First-principles data

At the rev-vdW-DF2 level, an ordered monolayer of the aminosilane C12H29NSi (O-H* + R-SiMe2(NMe2) → O-SiMe2R* + HNMe2, R = octyl) on hydroxylated rutile SnO2(110), with 4.7 terminal OH and 4.7 bridging OH per nm² (3.11 molecules per nm², 2 per cell) (remark: this kind of calculation missed its lab check; sensitive to the slab's thickness; such tilts were far too large) shows an average tail tilt angle from the surface normal of 13 deg.